Simulation summary

Ag3TeSe4 in #31, (110) slab, t_film = 11.0 Å
functional: r²SCAN
electron affinity (EA): 5.16 eV

Ta2S3 in #11, (110) slab, t_film = 11.4 Å
functional: r2SCAN+SOC
electron affinity (EA): 3.41 eV

SrAuP in Immm, (100) surface, 8.6 Å film
functional: r2SCAN+SOC
electron affinity (EA): 3.24 eV

perovskite strontium hafnium sulfide, (100) slab, t_film = 7.0 Å
functional: HSE
electron affinity (EA): 3.60 eV

AuPS2 in #6, nanosheet, 2L
functional: MS-PBEl
remark: doubtful
electron affinity (EA): 3.69 eV

LaMnSbO6 in P312, (11-20) surface, 10.2 Å film
functional: HSE
electron affinity (EA): 4.36 eV

La5P4Sb in #12, (100) slab, t_film = 12.4 Å
functional: r2SCAN+SOC
electron affinity (EA): 2.76 eV

InYSe3 in #156, nanosheet, 1L nanosheet
functional: mTASK
remark: doubtful
electron affinity (EA): 5.87 eV

CsLiCdO2 in P-1, (010) surface, 11.2 Å film
functional: HSE
electron affinity (EA): 1.73 eV

GaBi3O6 in #14, (001) slab, t_film = 4.1 Å
functional: LDA
remark: doubtful: the cell's symmetry or starting geometry may have kept it from a lower structure
electron affinity (EA): 3.19 eV

SiGe in #187, (0001) slab, H-passivated thin film, t = 12.9 Å
functional: HSE06@PBE
electron affinity (EA): 3.38 eV

GeP (germanium phosphide) in #160, nanosheet, 2L
functional: GGA-PBEsol
remark: doubtful
electron affinity (EA): 4.65 eV

MoCs2OF5 in #107, (100) slab, t_film = 6.4 Å
functional: r²SCAN
electron affinity (EA): 3.08 eV

Zn2MgSrF8 in #65, (100) slab, t_film = 10.1 Å
functional: GGA-PBEsol
electron affinity (EA): 4.64 eV

SrS3 (strontium trisulfide) in #41, (010) slab, t_film = 8.1 Å
functional: r²SCAN
electron affinity (EA): 3.42 eV

AgSbS2 in P4mm, (100) surface, 8.2 Å film
functional: GGA-PBEsol
electron affinity (EA): 4.55 eV

BaSO4 (barium sulfate) in #62, (001) slab, t_film = 3.6 Å
functional: HSE12
electron affinity (EA): 1.49 eV

SnZrO4 in #119, (100) slab, t_film = 9.9 Å
functional: HSE
electron affinity (EA): 3.43 eV

Li2O in P42/mnm, (001) surface, 12.2 Å film
functional: LDA
electron affinity (EA): 2.04 eV

Ge4SSe3 in #11, nanosheet, 1L nanosheet
functional: LDA
electron affinity (EA): 3.72 eV

ZnSnO3 (zinc metastannate) in #30, (010) slab, t_film = 11.7 Å
functional: HSE
electron affinity (EA): 4.31 eV

Ga2In2N3As in #160, (11-20) slab, t_film = 5.3 Å
functional: HSE
remark: doubtful: this k-mesh is coarse for a metal
electron affinity (EA): 4.39 eV

trirutile zinc tantalate, (001) slab, t_film = 4.6 Å
functional: r²SCAN
electron affinity (EA): 6.97 eV

ZrRb2Cl4Br2 in #12, (010) slab, t_film = 3.6 Å
functional: LDA
electron affinity (EA): 3.70 eV